Simulation summary

uncovered (-111) face of HfO2 in the monoclinic phase, one impact of a neutral 50 eV Xe atom, normal incidence, aimed 0.1 Å from the highest Hf atom, on a line passing 1.69 Å from O at the top and 0.10 Å from Hf 0.9 Å below the top, slab at 0 K, depth measured below the host's highest atom, negative above it by r2SCAN molecular dynamics (remark: one trajectory, not a mean) → kinetic energy of the slab (at 45.4 fs) 24.25 eV, kinetic energy of the slab (at 81.2 fs) 27.89 eV, kinetic energy of the slab (at 110.9 fs) 18.47 eV, kinetic energy of the slab (at 139.2 fs) 13.87 eV, kinetic energy of the slab (at 167.8 fs) 12.10 eV, kinetic energy of the slab (at 209.6 fs) 13.91 eV
amorphous SiO2 with 1.4 free OH per nm², one impact of a neutral 25 eV H atom, incident along the normal, on a line that passes 0.34 Å from O 0.6 Å below the top and 1.46 Å from Si 1.2 Å below the top, slab at 0 K, depths below the host's highest atom, negative above it by r2SCAN molecular dynamics (remark: one trajectory, not a mean; a learned potential made the glass) → kinetic energy of the slab (at 5.2 fs) 2.52 eV, kinetic energy of the slab (at 6.2 fs) 2.57 eV, kinetic energy of the slab (at 15.8 fs) 1.60 eV, kinetic energy of the slab (at 26.4 fs) 2.15 eV, kinetic energy of the slab (at 37.8 fs) 1.97 eV, kinetic energy of the slab (at 48 fs) 2.25 eV
reconstructed adsorbate-free β-Si3N4(0001), one impact of a neutral 15 eV Ar atom, θi = 0°, aim point 0.1 Å off the centre of the largest gap between the top atoms, impact parameters 0.24 Å to N (1.7 Å below the top) and 1.54 Å to Si (1.9 Å below the top), T = 0 K, depth zero at the host's topmost atom and positive inward by r2SCAN molecular dynamics (remark: one trajectory, not a mean) → kinetic energy of the slab (at 84.5 fs) 2.63 eV, kinetic energy of the slab (at 98.6 fs) 2.96 eV, kinetic energy of the slab (at 112.6 fs) 3.86 eV, kinetic energy of the slab (at 127.7 fs) 4.46 eV, kinetic energy of the slab (at 141.7 fs) 2.91 eV, kinetic energy of the slab (at 183.4 fs) 2.64 eV
bare W(100) slab, one impact of a neutral 15 eV He atom, projectile launched perpendicular to the surface, aimed to miss one top-layer tungsten atom by 1.86 Å and another by 1.91 Å, 0 K target, depths taken from the highest host atom, negative above it by r2SCAN molecular dynamics (remark: one trajectory, not a mean) → kinetic energy of the slab (at 0.5 fs) 0.00 eV, kinetic energy of the slab (at 2.9 fs) 0.00 eV, kinetic energy of the slab (at 5.4 fs) 0.00 eV, kinetic energy of the slab (at 7.8 fs) 0.00 eV, kinetic energy of the slab (at 10.4 fs) 0.00 eV, kinetic energy of the slab (at 13.2 fs) 0.02 eV
bare Cu(111) slab, one impact of a neutral 50 eV Ar atom, incidence angle 75° from the surface normal, impact parameters 1.76 and 1.16 Å to two top-layer Cu atoms, slab at 0 K, depth measured from the topmost host atom, positive inward by r2SCAN molecular dynamics (remark: one trajectory, not a mean) → kinetic energy of the slab (at 0.8 fs) 0.00 eV, kinetic energy of the slab (at 5 fs) 0.00 eV, kinetic energy of the slab (at 9.2 fs) 0.00 eV, kinetic energy of the slab (at 13.4 fs) 0.00 eV, kinetic energy of the slab (at 17.6 fs) 0.00 eV, kinetic energy of the slab (at 21.8 fs) 0.00 eV